Computed values

PET-OMat-S (machine-learned potential) gives Al4NbGa3 in #139 a C11 of 110.1 GPa, a C12 of 24.24 GPa, a C13 of 63.67 GPa, a C33 of 136.8 GPa and a C44 of 36.63 GPa.

DFT-PBEsol predicts that V2Te in #12 has a computed band-gap energy of 0.00 eV.

OFR2 gives PtPdNiGa in #47 an E_form of -0.41 eV/atom.

DFT-r2SCAN predicts that YTi2N3 in #139 ((001) biaxial strain, ε = +1%) has an E(ε) − E(0) of 3.109 meV atom⁻¹ and an average in-plane normal stress (+ tensile, − compressive) of 4.653 GPa.

r2SCAN+SOC predicts that Nb10Mo in #12 (2 GPa) has a DOS within ~0.4 eV of E_F of 1.242 states/eV per atom.

PET-OMat-S (machine-learned potential) predicts that Cr4AlGa in P4/nmm has a compression modulus of 106 GPa.

PBEsol+SOC gives RhNi7 in #225 ((001) biaxial strain, ε = -0.8%) a DOS within ~0.2 eV of E_F of 1.701 states/eV per atom, a maximum local spin moment of 0.761 μB and a largest single-atom μ_orb (magnitude) of 0.062 μB.

DFT-PBEsol gives Cs4RbCuO2Se in #123 an E_form of -1.08 eV/atom.